Q: What does r2SCAN+rVV10 give for a substrate-free film of 6 cation layers cut parallel to (100) from crystalline GeO2 of the α-PbO2 structure type (Pbcn) (indices for (a, b, c) = (4.3, 5.3, 4.8) Å, 1 HF(ads) per 25 Å² on each side) (remark: the same calculation in HSE06 missed its lab check; sensitive to the arrangement of H; the k-mesh can miss a band edge)?
A: The average bulk-referenced IP of the two surfaces is 9.10 eV.

Q: What does one-shot HSE06 on r2SCAN+rVV10 orbitals and geometries give for a substrate-free film of 6 cation layers cut parallel to (001) from crystalline TiO2 of the α-PbO2 structure type (Pbcn) (4.5 × 5.5 × 4.9 Å cell setting, 2×1 lateral supercell, uptake of 5 H2O per 50 Å² of each surface) (remark: not checked against measurements; some molecules are loosely bound and turn easily; sensitive to the arrangement of H; the k-mesh can miss a band edge)?
A: The ionisation potential averaged over the two faces is 7.41 eV.

Q: What does r2SCAN+rVV10 give for an isolated slab with 12 metal-atom layers built from bulk antipolar Pbca Hf0.5Zr0.5O2 in the (011) orientation (Miller indices referred to a 10.0 × 5.2 × 5.1 Å cell, alternating Hf and Zr planes, clean surface) (remark: the same calculation in HSE06 missed its lab check; the k-mesh can miss a band edge)?
A: The IP (bulk VBM, higher-vacuum-level side) is 6.91 eV and the E_vac − E_VBM(bulk) on the side with the lower vacuum level is 6.79 eV.

Task: estimate the one-shot HSE06 on r2SCAN+rVV10 orbitals and geometries result for a free-standing (001) film of 6 cation layers cut from monoclinic (P21/c) HfO2 (2×1 cell, bare, doped with 1 Mg for Hf and 1 O vacancy per 53 Å² cell, dopants in the outermost cation layer) (remark: not checked against measurements; the k-mesh can miss a band edge).
Answer: dopant-side surface ionization potential 7.62 eV, VBM depth below the far-side vacuum level 8.17 eV, dopant-side electron affinity 2.24 eV, electron affinity χ on the far side of the film 2.78 eV and theoretical bandgap energy (counting any surface states) 5.39 eV

Task: estimate the one-shot HSE06 on r2SCAN+rVV10 orbitals and geometries result for an unsupported 5-cation-layer slab model of the (111) surface of cubic fluorite CeO2 (Fm-3m) (double-sided HF adsorption, 5 per side per 51 Å² cell) (remark: not checked against measurements; some molecules are loosely bound and turn easily; sensitive to the arrangement of H; the k-mesh can miss a band edge).
Answer: ionisation potential averaged over the two faces 8.60 eV

Q: What does r2SCAN+rVV10 give for a free-standing (001) slab of polar orthorhombic (Pca21) Hf0.5Zr0.5O2 with 6 cation layers (polar axis c, Hf and Zr in alternate planes, 1×2 cell, with 2 × (OH⁻ added on the positive face and H⁺ added on the negative face), doped with 1 Ta for Hf and 1 N for O per 53 Å² cell, dopants in the outermost cation layer at the polarization's positive face) (remark: not checked against measurements; includes a lasting rearrangement of the host; sensitive to the arrangement of H; the k-mesh can miss a band edge)?
A: The ionisation energy of the positively polarised face is 6.45 eV, the IE of the P⁻ face is 5.94 eV, the electron affinity χ of the positively poled surface is 2.52 eV, the electron affinity of the negative polar surface is 2.00 eV and the theoretical bandgap energy (counting any surface states) is 3.94 eV.

Q: What does r2SCAN+rVV10 give for a free-standing (001) slab of polar orthorhombic (Pca21) ZrO2 with 6 cation layers (c-axis polar slab, 1×2 periodicity, 2 × (OH⁻ on the positive, H⁺ on the negative face), 1 Al_Zr and 1 F_O per 53 Å² cell, dopants in the top cation layer of the P+ surface) (remark: not checked against measurements; sensitive to the arrangement of H; the k-mesh can miss a band edge)?
A: The ionisation energy of the positively polarised face is 6.74 eV, the IE of the P⁻ face is 5.92 eV, the electron affinity χ of the positively poled surface is 2.52 eV, the electron affinity of the negative polar surface is 1.69 eV and the theoretical bandgap energy (counting any surface states) is 4.23 eV.

Task: estimate the r2SCAN+rVV10 result for a free-standing (010) slab of polar orthorhombic (Pca21) HfO2 with 6 cation layers (polar axis c, 2×1 cell, bare, doped with 2 Gd for Hf and 1 O vacancy per 53 Å² cell, dopants in the outermost cation layer at the face with the higher vacuum level before doping) (remark: not checked against measurements; the k-mesh can miss a band edge; 4f levels left out).
Answer: I_P at the higher-vacuum-level face (pre-doping) 6.25 eV, E_vac − E_VBM at the face with the lower vacuum level before doping 8.12 eV, EA on the side with the higher vacuum level before dopant incorporation 2.55 eV, E_A at the face with the lower vacuum level prior to doping 4.42 eV and theoretical bandgap energy (counting any surface states) 3.70 eV

Task: estimate the r2SCAN+rVV10 result for a free-standing rutile (P42/mnm) TiO2(110) slab with 6 cation layers (Zn-doped on Ti sites in a 2×1 cell, 1 Zn and 1 O vacancy per 38 Å² cell, bare, dopants in the outermost cation layer) (remark: not checked against measurements; the k-mesh can miss a band edge).
Answer: dopant-side surface ionization potential 6.87 eV, VBM depth below the far-side vacuum level 7.24 eV, dopant-side electron affinity 4.94 eV, electron affinity χ on the far side of the film 5.31 eV and theoretical bandgap energy (counting any surface states) 1.93 eV

Task: estimate the one-shot HSE06 on r2SCAN+rVV10 orbitals and geometries result for a freestanding (010)-oriented nonpolar Pbcn ZrO2 thin film with a thickness of 6 cation layers (indices for (a, b, c) = (5.0, 5.6, 5.2) Å, 1 H2O(ads) per 26 Å² on each side) (remark: not checked against measurements; the Pbcn crystal isn't quite a minimum; it may have no barrier to the lower form; sensitive to the arrangement of H; only metastable; the k-mesh can miss a band edge).
Answer: ionisation potential averaged over the two faces 8.23 eV, E_vac − E_CBM averaged over both faces 2.12 eV and theoretical bandgap energy (counting any surface states) 6.10 eV

Task: estimate the one-shot HSE06 on r2SCAN+rVV10 orbitals and geometries result for a free-standing wurtzite (P6_3mc) AlN(0001) slab with 2 cation layers (3 each of F⁻ and H⁺ adsorbed on the positive and negative surfaces, respectively, per 2×2 cell of 33 Å²) (remark: not checked against measurements; sensitive to the arrangement of H; the k-mesh can miss a band edge).
Answer: ionisation energy of the positively polarised face 7.63 eV, electron affinity χ of the positively poled surface 3.81 eV and electron affinity of the negative polar surface 0.73 eV

Task: estimate the r2SCAN+rVV10 result for a free-standing (001) film of 6 cation layers cut from monoclinic (P21/c) ZrO2 (2×1 cell, bare, doped with 1 Be for Zr and 1 O vacancy per 54 Å² cell, dopants in the middle layers) (remark: not checked against measurements; the doped film is only metastable; the k-mesh can miss a band edge).
Answer: higher of the two faces' vacuum levels minus the valence band edge energy 8.15 eV, ionisation energy on the lower-vacuum-level side 7.88 eV, electron affinity E_ea of the termination with the higher vacuum energy 4.23 eV, electron affinity relative to the lower of the film's two vacuum levels 3.97 eV and theoretical bandgap energy (counting any surface states) 3.92 eV

Task: estimate the one-shot HSE06 on r2SCAN+rVV10 orbitals and geometries result for a substrate-free Hf0.5Zr0.5O2 film 6 cation layers thick, cut parallel to the (101) plane of the tetragonal P42/nmc crystal (indices relative to a 3.6 × 3.6 × 5.2 Å cell, Hf and Zr ordered in alternate planes, without passivation, 2 Dy_Hf and 1 O vacancy per 45 Å² cell, dopants in the slab's central layers) (remark: not checked against measurements; the doped film is only metastable; the k-mesh can miss a band edge; 4f levels left out).
Answer: higher of the two faces' vacuum levels minus the valence band edge energy 7.89 eV, ionisation energy on the lower-vacuum-level side 7.42 eV, electron affinity E_ea of the termination with the higher vacuum energy 2.54 eV, electron affinity relative to the lower of the film's two vacuum levels 2.07 eV and theoretical bandgap energy (counting any surface states) 5.35 eV

Q: What does r2SCAN+rVV10 give for a free-standing (001) slab of polar orthorhombic (Pca21) ZrO2 with 6 cation layers (polar axis ∥ c, per 1×2 cell of 53 Å²: 2 OH⁻ on the positive face, 2 H⁺ on the negative face, 2 Lu-for-Zr substitutions, 1 O vacancy, with Lu in the surface cation layer at the positive end of the polarization) (remark: not checked against measurements; sensitive to the arrangement of H; the k-mesh can miss a band edge; 4f levels left out)?
A: The ionisation energy of the positively polarised face is 6.95 eV, the IE of the P⁻ face is 5.45 eV, the electron affinity χ of the positively poled surface is 3.19 eV, the electron affinity of the negative polar surface is 1.69 eV and the theoretical bandgap energy (counting any surface states) is 3.76 eV.

Q: What does one-shot HSE06 on r2SCAN+rVV10 orbitals and geometries give for a free-standing (101) film of 6 cation layers cut from anatase (I41/amd) TiO2 (2×1 cell, bare, doped with 1 Sr for Ti and 1 O vacancy per 39 Å² cell, dopants in the middle layers) (remark: not checked against measurements; the k-mesh can miss a band edge)?
A: The higher of the two faces' vacuum levels minus the valence band edge energy is 8.44 eV and the ionisation energy on the lower-vacuum-level side is 8.02 eV.

Q: What does one-shot HSE06 on r2SCAN+rVV10 orbitals and geometries give for a substrate-free Hf0.5Zr0.5O2 film 6 cation layers thick, cut parallel to the (101) plane of the tetragonal P42/nmc crystal (indices relative to a 3.6 × 3.6 × 5.2 Å cell, Hf and Zr ordered in alternate planes, without passivation, 2 In_Hf and 1 O vacancy per 45 Å² cell, dopants in the slab's central layers) (remark: not checked against measurements; the doped film is only metastable; the k-mesh can miss a band edge)?
A: The higher of the two faces' vacuum levels minus the valence band edge energy is 7.89 eV, the ionisation energy on the lower-vacuum-level side is 7.54 eV, the electron affinity E_ea of the termination with the higher vacuum energy is 2.85 eV, the electron affinity relative to the lower of the film's two vacuum levels is 2.51 eV and the theoretical bandgap energy (counting any surface states) is 5.04 eV.

Q: What does r2SCAN+rVV10 give for a free-standing (100) film of 6 cation layers cut from body-centred tetragonal (P42/mnm) ZnO (5.5 × 5.5 × 3.3 Å cell setting, 2×1 lateral supercell, uptake of 2 HF per 36 Å² of each surface) (remark: not checked against measurements; sensitive to the arrangement of H; the k-mesh can miss a band edge)?
A: The ionisation potential averaged over the two faces is 7.17 eV, the E_vac − E_CBM averaged over both faces is 5.66 eV and the theoretical bandgap energy (counting any surface states) is 1.51 eV.

Task: estimate the one-shot HSE06 on r2SCAN+rVV10 orbitals and geometries result for I41/amd TiO2 (anatase) as a freestanding (101) slab 6 cation layers thick ((2×1) surface supercell, unpassivated, 2 Sm_Ti + 1 V_O per 39 Å², dopants in the central layers) (remark: not checked against measurements; the k-mesh can miss a band edge; 4f levels left out).
Answer: higher of the two faces' vacuum levels minus the valence band edge energy 8.41 eV and ionisation energy on the lower-vacuum-level side 8.07 eV

Task: estimate the r2SCAN+rVV10 result for a free-standing (111) slab of polar orthorhombic (Pca21) HfO2 with 10 cation layers (P_s along c, 1 × (OH⁻ on the + face, H⁺ on the − face) adsorbed per cell of area 45 Å²) (remark: the same calculation in HSE06 missed its lab check; sensitive to the arrangement of H; the k-mesh can miss a band edge).
Answer: ionization energy from the bulk VBM at the positive polar surface 7.19 eV and ionization energy (IE) from the bulk VBM at the face with negative polarization charge 6.35 eV

Task: estimate the one-shot HSE06 on r2SCAN+rVV10 orbitals and geometries result for a substrate-free ZrO2 film 6 cation layers thick, cut parallel to the (101) plane of the tetragonal P42/nmc crystal (indexed on a 3.6 × 3.6 × 5.2 Å cell, with 2 H2O taken up on each face, doped with 2 Gd for Zr and 1 O vacancy per 45 Å² cell, dopants in the outermost cation layer) (remark: not checked against measurements; sensitive to the arrangement of H; the k-mesh can miss a band edge; 4f levels left out).
Answer: dopant-side surface ionization potential 6.47 eV, VBM depth below the far-side vacuum level 7.70 eV, dopant-side electron affinity 0.84 eV, electron affinity χ on the far side of the film 2.07 eV and theoretical bandgap energy (counting any surface states) 5.63 eV

Q: What does r2SCAN+rVV10 give for a substrate-free HfO2 film 6 cation layers thick, cut parallel to the (101) plane of the tetragonal P42/nmc crystal (indexed on a 3.6 × 3.6 × 5.2 Å cell, with 2 H2O taken up on each face, doped with 1 Ti for Hf per 45 Å² cell, dopants in the middle layers) (remark: not checked against measurements; sensitive to the arrangement of H; the k-mesh can miss a band edge)?
A: The I_P at the higher-vacuum-level face (pre-doping) is 6.66 eV, the E_vac − E_VBM at the face with the lower vacuum level before doping is 6.93 eV, the EA on the side with the higher vacuum level before dopant incorporation is 3.59 eV, the E_A at the face with the lower vacuum level prior to doping is 3.85 eV and the theoretical bandgap energy (counting any surface states) is 3.08 eV.

Q: What does one-shot HSE06 on r2SCAN+rVV10 orbitals and geometries give for a free-standing (110) film of 10 cation layers cut from rock salt (Fm-3m) GaN (2×2 cell, with 5 H2O taken up on each face per 50 Å² cell) (remark: not checked against measurements; sensitive to the arrangement of H; the k-mesh can miss a band edge)?
A: The ionisation potential averaged over the two faces is 4.08 eV, the E_vac − E_CBM averaged over both faces is 1.47 eV and the theoretical bandgap energy (counting any surface states) is 2.61 eV.

Task: estimate the one-shot HSE06 on r2SCAN+rVV10 orbitals and geometries result for a free-standing (100) film of 6 cation layers cut from β (C2/m) Ga2O3 (indexed on a 12.2 × 3.0 × 5.8 Å cell, 2×1 cell, bare, doped with 2 Zn for Ga and 1 O vacancy per 35 Å² cell, dopants in the middle layers) (remark: not checked against measurements; the k-mesh can miss a band edge).
Answer: higher of the two faces' vacuum levels minus the valence band edge energy 8.17 eV, ionisation energy on the lower-vacuum-level side 8.06 eV, electron affinity E_ea of the termination with the higher vacuum energy 4.39 eV, electron affinity relative to the lower of the film's two vacuum levels 4.28 eV and theoretical bandgap energy (counting any surface states) 3.78 eV

Q: What does r2SCAN+rVV10 give for an isolated slab with 6 metal-atom layers built from bulk antipolar Pbca ZrO2 in the (001) orientation (indexed using lattice constants 10.1 × 5.3 × 5.1 Å, uncoated, 1 V_O and 1 Zr-site Sr per lateral cell of 53 Å², dopants confined to the outermost cation plane) (remark: not checked against measurements; the k-mesh can miss a band edge)?
A: The dopant-side surface ionization potential is 6.37 eV, the VBM depth below the far-side vacuum level is 6.97 eV, the dopant-side electron affinity is 2.50 eV, the electron affinity χ on the far side of the film is 3.10 eV and the theoretical bandgap energy (counting any surface states) is 3.87 eV.

Q: What does one-shot HSE06 on r2SCAN+rVV10 orbitals and geometries give for a free-standing rutile (P42/mnm) GeO2(110) slab with 6 cation layers (bare 2×1 supercell of 36 Å² with 1 Hf substituting for Ge, dopants at mid-film) (remark: not checked against measurements; the k-mesh can miss a band edge)?
A: The higher of the two faces' vacuum levels minus the valence band edge energy is 9.07 eV, the ionisation energy on the lower-vacuum-level side is 9.04 eV, the electron affinity E_ea of the termination with the higher vacuum energy is 5.70 eV, the electron affinity relative to the lower of the film's two vacuum levels is 5.67 eV and the theoretical bandgap energy (counting any surface states) is 3.37 eV.

Q: What does r2SCAN+rVV10 give for a free-standing (111) film of 6 cation layers cut from monoclinic (P21/c) HfO2 (bare, doped with 1 La for Hf and 1 interstitial H per 49 Å² cell, dopants in the second cation layer) (remark: not checked against measurements; the k-mesh can miss a band edge)?
A: The dopant-side surface ionization potential is 6.54 eV, the VBM depth below the far-side vacuum level is 6.83 eV, the dopant-side electron affinity is 2.36 eV, the electron affinity χ on the far side of the film is 2.65 eV and the theoretical bandgap energy (counting any surface states) is 4.18 eV.

Task: estimate the one-shot HSE06 on r2SCAN+rVV10 orbitals and geometries result for a free-standing (001) slab of polar orthorhombic (Pca21) ZrO2 with 6 cation layers (polar direction c, 1×2 lateral cell, positive face capped with 2 OH⁻ and negative face with 2 H⁺, 1 Zn atoms on the Zr sublattice and 1 vacant O site per 53 Å² cell, dopants confined to the outermost cation layer of the negative-polarity face) (remark: not checked against measurements; sensitive to the arrangement of H; the k-mesh can miss a band edge).
Answer: ionisation energy of the positively polarised face 7.38 eV, IE of the P⁻ face 7.37 eV, electron affinity χ of the positively poled surface 2.23 eV, electron affinity of the negative polar surface 2.22 eV and theoretical bandgap energy (counting any surface states) 5.15 eV

Task: estimate the r2SCAN+rVV10 result for a substrate-free Hf0.5Zr0.5O2 film 6 cation layers thick, cut parallel to the (001) plane of the monoclinic P21/c crystal (Hf and Zr planes in alternation, 2×1 cell, bare slab, 1 Sr substituted for Hf and 1 O vacancy per 53 Å² cell, dopants in the next-to-surface cation layer of the pre-doping lower-vacuum-level face) (remark: not checked against measurements; includes a lasting rearrangement of the host; the k-mesh can miss a band edge).
Answer: I_P at the higher-vacuum-level face (pre-doping) 8.11 eV, E_vac − E_VBM at the face with the lower vacuum level before doping 7.19 eV, EA on the side with the higher vacuum level before dopant incorporation 3.78 eV, E_A at the face with the lower vacuum level prior to doping 2.86 eV and theoretical bandgap energy (counting any surface states) 4.32 eV

Q: What does one-shot HSE06 on r2SCAN+rVV10 orbitals and geometries give for I41/amd TiO2 (anatase) as a freestanding (101) slab 6 cation layers thick (bare 2×1 supercell of 39 Å² with 2 Sc substituting for Ti and 1 O vacancy, dopants in cation layer 2 from the surface) (remark: not checked against measurements; the k-mesh can miss a band edge)?
A: The dopant-side surface ionization potential is 7.84 eV and the VBM depth below the far-side vacuum level is 8.38 eV.